DFT results

1. H-covered Si(001)-(2×1) with rebonded SB step edges, apart from the reacting sites, reaction Ge2H6(g) → GeH3* + GeH3* (dissociative adsorption) at two neighbouring rebonded atoms at a step's foot (bare Si and bare Si), surface cell area 4.73 nm²: transition-state theory on rev-vdW-DF2//r²SCAN+rVV10 (remark: r2SCAN+rVV10 missed its lab check on barriers) log10 of the rate constant in s⁻¹ from the adsorbed state at 800 °C 10.5, log10 of the rate constant in s⁻¹ from the adsorbed state at 1000 °C 10.8